{"formula": "Sb4SiSe7S", "sg": "#160", "xc": "r²SCAN", "ΔH_f [eV/atom]": -0.32}
{"formula": "zinc phosphide (ZnP2)", "sg": "#33", "xc": "r²SCAN+D3(BJ)", "ΔH_f [eV/atom]": -0.31, "measured": "ZnP2 (phase not stated): formation enthalpy = -24.3 kcal/mol, or -0.351 eV/atom (298 K)"}